Formula; Symmetry; Case; Functional; Result
As2K2Sn; No. 72; temperature: 300; r2SCAN+rVV10; "r2SCAN Boltzmann-transport lattice thermal conductivity κ_l along the best-conducting direction at 300 K 1.16 W/(m K); average lattice thermal conductivity κ_L at 300 K without isotope scattering (Boltzmann transport equation, r2SCAN) 0.84 W/(m K); mean phonon Γ/ω (r2SCAN+vdW, 300 K) 5.4 %; relative coherence contribution to the lattice thermal conductivity at 300 K (dispersion-corrected r2SCAN) 14 %; fractional four-phonon contribution to the inverse lifetime of heat-carrying phonons at 300 K from Boltzmann transport theory at the r2SCAN level 19 %; cutoff MFP giving half of the total lattice thermal conductivity at 300 K by the BTE with the r2SCAN meta-GGA 11.4 nm"
GeLi4O6Ti; No. 15; -; r2SCAN; "r2SCAN Boltzmann-transport lattice thermal conductivity κ_l along the best-conducting direction at 300 K 5.07 W/(m K); cutoff MFP giving half of the total lattice thermal conductivity at 300 K by the BTE with the r2SCAN meta-GGA 17.1 nm; average lattice thermal conductivity κ_L at 300 K without isotope scattering (Boltzmann transport equation, r2SCAN) 4.22 W/(m K); fractional four-phonon contribution to the inverse lifetime of heat-carrying phonons at 300 K from Boltzmann transport theory at the r2SCAN level 16 %"
ZnIn2SnN4; Pmn21; -; r2SCAN; "r2SCAN Boltzmann-transport lattice thermal conductivity κ_l along the best-conducting direction at 300 K 48.76 W/(m K); cutoff MFP giving half of the total lattice thermal conductivity at 300 K by the BTE with the r2SCAN meta-GGA 209.5 nm; average lattice thermal conductivity κ_L at 300 K without isotope scattering (Boltzmann transport equation, r2SCAN) 50.43 W/(m K); fractional four-phonon contribution to the inverse lifetime of heat-carrying phonons at 300 K from Boltzmann transport theory at the r2SCAN level 7 %"
B2KO6Ta; No. 148; temperature: 300; r2SCAN; "r2SCAN Boltzmann-transport lattice thermal conductivity κ_l along the best-conducting direction at 300 K 4.28 W/(m K); lowest directional κ_L at 300 K (r2SCAN) 1.02 W/(m K); κ_L,max/κ_L,min (r2SCAN, 300 K) 4.2; average lattice thermal conductivity κ_L at 300 K without isotope scattering (Boltzmann transport equation, r2SCAN) 3.23 W/(m K); mean phonon Γ/ω (r2SCAN, 300 K) 3.2 %; wave-like tunneling fraction of the lattice thermal conductivity at 300 K from the Boltzmann transport equation with r2SCAN 8 %"
CuAu-ordered copper thiogallate; -; temperature: 300; r2SCAN; "r2SCAN Boltzmann-transport lattice thermal conductivity κ_l along the best-conducting direction at 300 K 13.38 W/(m K); average lattice thermal conductivity κ_L at 300 K without isotope scattering (Boltzmann transport equation, r2SCAN) 12.67 W/(m K); fractional four-phonon contribution to the inverse lifetime of heat-carrying phonons at 300 K from Boltzmann transport theory at the r2SCAN level 14 %; cutoff MFP giving half of the total lattice thermal conductivity at 300 K by the BTE with the r2SCAN meta-GGA 178.1 nm"
Cs2LiO4V; No. 36; temperature: 300; r2SCAN; "r2SCAN Boltzmann-transport lattice thermal conductivity κ_l along the best-conducting direction at 300 K 1.35 W/(m K); average lattice thermal conductivity κ_L at 300 K without isotope scattering (Boltzmann transport equation, r2SCAN) 0.99 W/(m K); fractional four-phonon contribution to the inverse lifetime of heat-carrying phonons at 300 K from Boltzmann transport theory at the r2SCAN level 21 %; cutoff MFP giving half of the total lattice thermal conductivity at 300 K by the BTE with the r2SCAN meta-GGA 10.2 nm"
hydrophilite (calcium dichloride); -; temperature: 300; r2SCAN+rVV10; "r2SCAN Boltzmann-transport lattice thermal conductivity κ_l along the best-conducting direction at 300 K 2.79 W/(m K); lattice thermal conductivity along the least conductive direction at 300 K (BTE, r2SCAN) 2.23 W/(m K); lattice thermal conductivity anisotropy ratio κ_max/κ_min at 300 K (BTE, r2SCAN) 1.25; average lattice thermal conductivity κ_L at 300 K without isotope scattering (Boltzmann transport equation, r2SCAN) 2.58 W/(m K); mean phonon Γ/ω (r2SCAN+vdW, 300 K) 3.2 %; relative coherence contribution to the lattice thermal conductivity at 300 K (dispersion-corrected r2SCAN) 9 %"
Ruddlesden–Popper Ba3O7Zr2; -; temperature: 300; r2SCAN; "r2SCAN Boltzmann-transport lattice thermal conductivity κ_l along the best-conducting direction at 300 K 4.01 W/(m K); average lattice thermal conductivity κ_L at 300 K without isotope scattering (Boltzmann transport equation, r2SCAN) 3.44 W/(m K); fractional four-phonon contribution to the inverse lifetime of heat-carrying phonons at 300 K from Boltzmann transport theory at the r2SCAN level 16 %; cutoff MFP giving half of the total lattice thermal conductivity at 300 K by the BTE with the r2SCAN meta-GGA 4.5 nm"